Calculated properties

Compound, Space group, System, Theory, Remark, Result
amorphous Ga-Zn oxide (Ga:Zn = 1:2), -, "Ga atom (bonded to 4 O; 3.93 Å from the defect) at an O vacancy (charge +2; the missing O was bonded to 1 Ga and 2 Zn; nearest metals Zn at 1.8 Å, Ga at 1.9 Å, Zn at 2.2 Å, Ga at 3.1 Å and Zn at 3.4 Å)", r2SCAN, such values missed their lab check; a learned potential made the glass; includes a lasting rearrangement of the glass, gallium-71 quadrupolar coupling C_Q 12.7 MHz; asymmetry ηQ of the quadrupole coupling tensor 0.51
the reaction SiHCl3* → SiHCl2* + Cl* on Si-terminated MnP-type RhSi(011) (axes b < a < c) precovered with 3.8 PF3 per nm², -, 1.58 nm² cell, harmonic transition-state theory on r2SCAN+rVV10//rev-vdW-DF2, "the same calculation in rev-vdW-DF2 missed its lab check on clean surfaces' barriers; may be too fast, as any rise to the separated fragments isn't counted", "log10 of the forward rate constant in s⁻¹ at 200 °C -2.5; log10 of the forward rate constant in s⁻¹ at 300 °C 0.0; log10 of the forward rate constant in s⁻¹ at 400 °C 1.8; log10 of the reactive sticking coefficient at 300 °C, neglecting site blocking by the layer -12.4"
one excess Rh atom in organosilicate low-k dielectric (SiCOH) with 1/4 of bridges as CH2, -, "charge 0, mean over cells", r2SCAN, the glass is a bond-switching model, Bader atomic charge of Rh at the TS of the hop 0.11 e; N↑ − N↓ at the saddle point of migration 1 μ_B; dNN(Rh) at the migration transition state 1.76 Å; saddle-point strain energy of the amorphous network during migration 0.43 eV
amorphous In-Ga-Zn oxide (In:Ga:Zn = 1:1:2), -, "O atom (neighbours Ga at 1.82 Å (which has 4 O), Zn at 1.90 Å (4 O), In at 2.10 Å (6 O)), defect-free, quenched sample 7, 1 eV broadening, energy scale calibrated to ZnO's measured peak", r2SCAN with half a core hole, such values missed their lab check; a learned potential made the glass, "oxygen K-edge XAS onset (0.25 Mb cross-section threshold) 532.09 eV; center of gravity of the O K-edge absorption from 528 to 548 eV 538.95 eV; E_peak (O K-edge XAS, peak 1 of 2) 534.4 eV; energy of the 2nd of 2 maxima in the oxygen K-edge X-ray absorption spectrum 537.5 eV"
"molybdenum (211) surface, bare before adsorption, with 6.2 × 10¹⁴ S atoms/cm² adsorbed", -, 0.97 nm² cell, r2SCAN+rVV10, from a provisional projection; r2SCAN+rVV10's magnetism here may be an artefact, mean S-Mo ICOHP for added sulfur bonded to 4 Mo -2.66 eV; mean sulfur–molybdenum bond order (ICOBI) for added sulfur bound to 4 Mo 0.42
amorphous In-Ga-Zn-O (In:Ga:Zn = 1:2:1), -, "O atom (bonded to 3 Ga; 3.82 Å from the defect) at interstitial H (charge +1; as a hydroxyl; nearest metals Ga at 2.5 Å, Ga at 2.5 Å, Zn at 2.9 Å, In at 3.0 Å and In at 4.0 Å)", r2SCAN, "not checked against measurements; a learned potential made the glass; includes a lasting rearrangement of the glass; without the cell's charged background, about 0.2 eV higher per unit of positive charge; with the core hole its sign may differ", "O 1s XPS binding energy shift (initial-state approximation) referenced to the mean of all O sites in the defect-free film 0.74 eV; O 1s binding energy shift in the initial-state approximation, relative to the same atom without the defect 0.08 eV"
Pt(CH2CHCH2)2 + HI → Pt(CH2CHCH2)I + CH3CHCH2 (gas-phase protonolysis), -, -, PW6B95-D3(BJ)//ωB97X-D3(BJ), the same calculation in ωB97M-V missed its lab check on activation energies; a run didn't converge, H(TS) − ΣH(isolated starting reactants) at 298 K for step 1 of 2 on the singlet path 28.5 kJ/mol
amorphous InGaZnO4 with 6.9 OH per nm², -, "band of the Sn-O stretch of OH bonded to Sn (one mode per cell) at the reacting site after the step O-SnMe3* + H2O → O-SnMe2(OH)* + CH4 (earlier: SnMe4 binds at O-H and loses Me as CH4), 1.2 nm² cell", rev-vdW-DF2, "such values missed their lab check in r2SCAN+rVV10; one small patch, and a learned potential made the glass; the product may have lower forms", wave number (harmonic) 564 cm^-1
amorphous In-Ga-Zn oxide (In:Ga:Zn = 2:1:2), -, "O atom (bonded to 2 In, 1 Ga and 1 Zn; 2.68 Å from the defect) at interstitial H (charge -1; as a hydroxyl; nearest metals Zn at 2.4 Å, In at 2.5 Å, Zn at 2.7 Å, In at 2.9 Å and In at 3.0 Å)", LAK on r2SCAN geometries, "such values missed their lab check; a learned potential made the glass; it may ionize in a larger cell; metals trap two of the electrons, and in HSE06 such forms are almost never as stable as charge +1", ¹⁷O QCC (C_Q) 1.72 MHz
hydroxylated hexagonal La2O3(0001) (10.0 OH/nm²), -, "F atom (bonded to La of the surface; accepting 3 H bonds from O) of reacted XeF2 (split into Xe (with no bond to the surface) and 2 × F (on La)), coverage 0.83 per nm²", r2SCAN on r2SCAN+rVV10 geometries, "one of several forms of this termination; the surface is metastable, as it has a lower form; other products may be lower; a little less sure, as it converged slowly", "QTAIM charge of F in the presence of the core hole, including the hole's charge -0.03 e; increase in the adsorbate's Bader electron population with the core hole (an overestimate of the charge transfer) 0.20"
α-cristobalite SiO2(101) terminated by 4.9 non-geminal single silanol groups per nm², -, "reaction O-Mo(NtBu)2(NMe2)* + H2O → O-Mo(NtBu)(NHtBu)(NMe2)(OH)* (addition across a double bond; following O-H* + Mo(NtBu)2(NMe2)2 → O-Mo(NtBu)2(NMe2)* + HNMe2; the grafted Mo is bonded to one O of the surface), 1.63 nm² cell", transition-state theory on rev-vdW-DF2//r2SCAN+rVV10, not checked against measurements, log10(k/s⁻¹) from the adsorbed state at 300 °C 8.7; log10(k/s⁻¹) from the adsorbed state at 400 °C 9.3
O vacancy near the interface of amorphous HfO2 on monolayer WSe2, -, "4.6 Å into the amorphous HfO2 from interface 1, at a site bonded to 4 Hf, Fermi level at the VBM of monolayer WSe2, against O2 molecules", r2SCAN+rVV10, one site in one model; not checked against measurements, "ΔEf, charge state +1 5.14 eV; ΔEf, charge state 0 6.47 eV"
"aqueous conversion of [La(C3H2O4)(OH)(H2O)6] (distorted dodecahedral, singlet, ligand bound by 1 carboxyl O) to [La(C3H2O4)(OH)(H2O)5] (dodecahedral, singlet, ligand bound by 2 carboxyl O)", -, "balanced by liquid water; ligand, in any protonation state: malonate", PBE0-D3(BJ)/SMD//B3LYP-D4 with no outer waters, not checked against measurements, standard-state Gibbs free energy change (25 °C) 2.7 kJ/mol
zinc-blende BP, F-43m, "interstitial C, neutral, 1e20 defects/cm³", HSE06 (partly with r2SCAN force constants) + T-matrix and Boltzmann transport, "the same calculation in r2SCAN missed its lab check; from a small supercell, whose images affect the defect strongly", "κL (300 K, boundary MFP 20 nm) 26.2 W m-1 K-1; κL (300 K, boundary MFP 100 nm) 54.4 W m-1 K-1; κL (300 K, boundary MFP 1000 nm) 83.0 W m-1 K-1"
TaC, "Fm-3m, no. 225", Mg(i) diffusion, PBEsol on r2SCAN geometries, not checked against measurements, "3D migration barrier 1.68 eV; transition-state solution energy of Mg, highest saddle, vs. elemental bulk Mg 11.64 eV"
formation of CH3* and OH* from CH3OH* on rhodium (211) precovered with CO at an areal density of 9.4 × 10¹⁴ cm⁻², -, 1.07 nm² cell, rev-vdW-DF2, -, "length of the breaking C-O bond in the transition state 2.04 Å; rigid-slab imaginary frequency at the first-order saddle point, given as a positive number 493 cm^-1; net QTAIM charge on the adsorbate in the transition state 0.04 e; zero-point vibrational energy correction to the forward reaction barrier -0.11 eV"
gaseous AlCl2(NSi2H6), -, name: dichloro(disilylamido)aluminium, binary-encounter-Bethe (BEB) theory on G0W0 levels//ωB97X-D3(BJ), not checked against measurements, "kiz (Maxwellian, Te = 2 eV) 3.3e-16 m³/s; kiz (Maxwellian, Te = 3 eV) 3.4e-15 m³/s; kiz (Maxwellian, Te = 5 eV) 2.6e-14 m³/s; kiz (Maxwellian, Te = 10 eV) 1.4e-13 m³/s"
wurtzite GaN, P63mc, "Si on Ga's site next to Zn on Ga's site, charge 0, C1 symmetry, local vibrational mode: the highest of 8, mainly a stretch of N-Si", RPBE at r2SCAN's lattice, -, wave number within the harmonic approximation 827 cm^-1
clean Cu(110), -, "ordered monolayer of the carboxylic acid C9H18O2 (R-COOH → RCOO* + ½ H2, R = octyl)", r2SCAN+rVV10 on rev-vdW-DF2 geometries, "not checked against measurements; a thicker slab binds a little more weakly; a small difference, which magnifies errors", ΔE_rxn per additional molecule for a coverage change from 3.72 to 4.46 nm⁻² (exothermic if negative) -2.0 eV; ΔE_rxn per additional molecule for a coverage change from 4.46 to 5.58 nm⁻² (exothermic if negative) -2.0 eV
β-Si3N4(0001) with 6.0 NH2 and 6.0 NH per nm², -, "etch step (*N)2(*NH)Si(SH) + HCl(g) → (*N)2(*NH)SiCl + H2S(g) (HCl replacing SH), 1.50 nm² cell", transition-state theory on HSE06-D3(BJ)//r2SCAN+rVV10, r2SCAN+rVV10 missed its lab check on barriers; a higher saddle may lie on the way; a lower path may exist; the saddle may be that of another motion, log₁₀ of the barrier-crossing rate (s⁻¹ per free site) from the gas phase at 250 °C and 1 Torr -9.6; log₁₀ of the barrier-crossing rate (s⁻¹ per free site) from the gas phase at 600 °C and 1 Torr -4.3
antipolar orthorhombic (Pbca) ZrO2 with Ge on 6.25% of the cation sites and Ti on 6.25% of the cation sites, -, "stress-free, one quasi-random Zr28Ge2Ti2O64 cell", r2SCAN, not checked against measurements, "shortest edge length of the pseudo-cubic unit cell 5.010 Å; pseudocubic lattice parameter bpc, with apc ≤ bpc ≤ cpc 5.077 Å; pseudocubic long-axis length 5.224 Å"
"aqueous conversion of [NbO(C2H3O2)(OH)2(H2O)2] (distorted octahedral, singlet, ligand bound by 1 carboxyl O) to [NbO(C2H3O2)(OH)2] (square pyramidal, singlet, ligand bound by 2 carboxyl O)", -, "balanced by liquid water; ligand, in any protonation state: acetate", PBE0-D3(BJ)/SMD//B3LYP-D4 with no outer waters, not checked against measurements, standard-state Gibbs free energy change (25 °C) 1.9 kJ/mol
amorphous ternary oxide containing gallium and zinc in a mole ratio of 5 to 1, -, "O atom (bonded to 1 Ga and 2 Zn; 3.18 Å from the defect) at an O vacancy (charge +2; the missing O was bonded to 3 Ga; nearest metals Ga at 2.3 Å, Ga at 2.3 Å, Ga at 2.9 Å, Ga at 3.0 Å and Zn at 3.3 Å)", LAK on r2SCAN geometries, "such values missed their lab check; a learned potential made the glass; includes a lasting rearrangement of the glass; the sign means little, as η is near 1", ¹⁷O QCC (C_Q) 4.90 MHz
ordered Hf0.5Zr0.5O2, "Pc, no. 7", "Y–Al complex (Y(Zr)–Al(Zr)), polar orthorhombic phase, Hf and Zr in alternate (001) planes, charge -1, spin 1/2, about C1 symmetry, nucleus: O with 1 Al at 2.00 Å, 1 Zr at 2.06 Å and 1 Hf at 2.17 Å, 2.3 Å from the atom with the most spin", HSE06, this charge is never the stable one, ¹⁷O HFC principal value Aii (lowest in magnitude) -9.99 MHz; intermediate-magnitude principal value of the ¹⁷O hyperfine tensor -10.7 MHz; oxygen-17 hyperfine interaction tensor eigenvalue farthest from zero -123 MHz; A_iso^core(¹⁷O) 32.0 MHz
"Si3H8* dissociation to SiH3SiH2SiH2* + H* on the Ru/Si termination of CsCl-type RuSi(110), O-precovered at 12.3 nm⁻²", -, 0.97 nm² cell, harmonic transition-state theory on rev-vdW-DF2, this method missed its lab check on clean surfaces' barriers; the surface itself rearranges; an adsorbed state may be short-lived; the layer rearranges into a lower form than its reference; the layer has a lower arrangement that the search missed; counts from the reactant's rearranged layer; the search may have missed a lower arrangement of the layer; may include a further rebuilding of the surface, "log10 of the reverse rate constant in s⁻¹ at 300 °C, per site at unit coverages 7.6"
w-AlN, -, "vacancy–Ca complex (V(N)–Ca(Al)), charge +1, spin 1/2, about Cs symmetry, nucleus: N with 4 Al at 1.82 to 1.90 Å, 1.82 Å from the atom with the most spin, mean of 2 alike", DD-PBE0 on HSE06 geometries, -, isotropic hyperfine parameter A_iso of ¹⁴N 6.45 MHz; axial part b of the ¹⁴N hyperfine interaction (A∥ = a_iso + 2b) 1.67 MHz; ¹⁴N quadrupole coupling constant e²qQ/h 0.17 MHz; local spin population from Voronoi analysis 0.033 electrons
Li/P co-doped rocksalt AlN with 8.33% Li and 8.33% P on the cation sites, -, "stress-free, one quasi-random Al40Li4P4N48 cell", r2SCAN, not checked against measurements, lattice constant a 4.027 Å
shorted capacitor with tetragonal (P42/nmc) Hf0.5Zr0.5O2(100) meeting the terminal Ta plane of TaN(111) at both interfaces, -, "8 cation planes thick, ordered alloy, clamped to the polar phase's lattice, pseudocubic indices, fourfold axis in the plane along the polar phase's long axis, rock-salt TaN strained to fit the film, abrupt single-domain model", RPBE on r2SCAN+rVV10 geometries, not checked against measurements; some inner layers became distorted; an electrode reconstructed; an electrode reconstructed in the reference capacitor, "E(capacitor) − E(same capacitor, polar film) 23 meV per formula unit"
interstitial H in non-crystalline In-W oxide of metal ratio In:W = 5:1, -, "165-atom sample no. 4, Fermi level at the conduction band minimum, against ½H2", HSE06, a learned potential made the glass; not checked against measurements, "lowest defect formation energy over all sites, charge state +1 -1.01 eV; defect formation energy at the lowest-energy site (q = -1, only the hydride counted for q = -1) 0.51 eV"
In0.5Ga0.5P(001)-(2×2) surface covered by H, -, "band of the P-Zn stretch of Zn bonded to C and P (mixed with the motion of the slab's own bonds; one mode per cell) at the reacting site after the step Zn(CH3)2(g) + H* → ZnCH3* + CH4(g) (at a surface P atom; with one H on each dimer), 1.3 nm² cell", rev-vdW-DF2, the product may have lower forms, ⟨d⟩ of the stretching bonds 2.272 Å
reaction Ti(N(CH3)2)2Cl2* + SiH3* → Ti(N(CH3)2)2Cl* + SiH3Cl* on Si-terminated C49-TiSi2(021) (axes a < c < b), -, -, RPBE//rev-vdW-DF2, -, activation barrier from reactants adsorbed at infinite separation 1.13 eV
amorphous Al2O3/amorphous InGa3Zn2O8 heterostructure, -, Al atom (bonded to 4 O at 1.76 to 1.88 Å and 1 N at 1.98 Å; bonded to the added N; 3.2 Å into the amorphous Al2O3 from the interface) at an O vacancy with added N (charge +5; 5.0 Å into the amorphous Al2O3 from the interface) in a stack, PBEsol ΔSCF on HSE06 geometries, atoms' shifts narrowly missed their lab check; one small model of the interface; includes a wider rearrangement of the stack; atoms move off their sites; the frozen core made Al's shifts 12% off in test molecules, Al 2p chemical shift relative to the same atom in the absence of the defect 0.94 eV; initial-state Al 2p binding energy shift relative to the same atom in the defect-free structure 1.03 eV; final-state (screening) contribution to the Al 2p binding energy shift relative to the same atom in the defect-free structure -0.09 eV